First-principles data

- AlGa<sub>3</sub>N<sub>2</sub>P<sub>2</sub> (R3m): hybrid DFT (HSE06) calculated band gap 0.00 eV
- HfSbTe (C2/m), neutral vacant Hf site, 30-atom cell, from the pure elements: DFT (PBEsol) defect formation enthalpy ΔH<sub>f</sub> 3.36 eV
- OsCsNO<sub>3</sub> (Pnma), (010) slab, 3.6 Å film: r²SCAN+D3(BJ)-ATM calculated band gap 3.53 eV
- Mn<sub>4</sub>GeS<sub>8</sub> (F-43m), (001) slab, 4.6 Å film: r²SCAN+rVV10 density of states N(E) averaged over approximately E<sub>F</sub> ± 0.2 eV 0.332 states/eV per atom, DOS spin polarization near E<sub>F</sub> 86.74 %, largest on-site spin moment 3.854 Bohr magnetons
- AuPdSrAs<sub>2</sub>, (100) slab, about 9 Å thick (on the ordered crystal's own axes), with Ag for the outermost Au: DFT (r2SCAN) density of states N(E) averaged over approximately E<sub>F</sub> ± 0.2 eV 0.397 states/eV per atom
- Al<sub>5</sub>Ni<sub>2</sub>Lu (Immm): DFT (PBEsol) calculated band gap 0.00 eV
- Zr3TiS8, neutral S vacancy (next to 1 Ti and 2 Zr) in a sheet, 36-atom cell, from the pure elements: r²SCAN+D3(BJ)-ATM (remark: doubtful: it includes the strain energy of another functional's geometry) defect formation enthalpy ΔH<sub>f</sub> 2.51 eV
- Ru<sub>2</sub>YbSi<sub>2</sub> (I4/mmm), (100) slab, 8.3 Å film: hybrid DFT (HSE06) calculated band gap 0.00 eV